Simulation summary

r2SCAN+rVV10 gives the reaction Al-O + NH3 → Al-NH2 + H-O of one molecule with one Al-O bond in glassy Al₂SiO₅ (final state of the reaction at one typical site: 1.8 Å bond, attacked Al with 4 O neighbors, leaving O with 3 Al neighbors, angles to the bond 123° and 127°) (remark: a learned potential made the glass; other bonds change too; the attacked bond doesn't fully break) an interatomic distance from the attacked Al center to the leaving-group O of 1.98 Å, a distance between the attacked Al and the N of the molecule of 1.94 Å, a d(N_molecule–H_transferred) of 2.62 Å and a r(leaving O···transferred H) of 1.01 Å.
r2SCAN+rVV10 predicts that the reaction Al-O + HCl → Al-Cl + H-O of one molecule with one Al-O bond in glassy Zr₂Al₂O₇ (final state for a typical Al–O bond (1.81 Å), Al coordinated by 5 O, leaving O coordinated by 1 Al and 2 Zr, angles to the bond 101° and 125°) (remark: a learned potential made the glass; other bonds change too; the molecule falls apart with no barrier; the attacked bond doesn't fully break) has an interatomic distance from the attacked Al center to the leaving-group O of 1.87 Å, a distance between the attacked Al and the Cl of the molecule of 2.47 Å, a d(Cl_molecule–H_transferred) of 2.32 Å and a r(leaving O···transferred H) of 0.97 Å.
r2SCAN+rVV10 predicts that the reaction Al-O + HBr → Al-Br + H-O of one molecule with one Al-O bond in amorphous Al3O3N (at one 1.95 Å bond picked for a low transition state, with the attacked Al bonded to 4 O and 1 N, and the leaving O to 3 Al at angles of 109° and 138° to the bond, in the product) (remark: a learned potential made the glass; other bonds change too; the molecule falls apart with no barrier) has an interatomic distance from the attacked Al center to the leaving-group O of 2.91 Å, a distance between the attacked Al and the Br of the molecule of 2.59 Å, a d(Br_molecule–H_transferred) of 2.10 Å and a r(leaving O···transferred H) of 0.98 Å.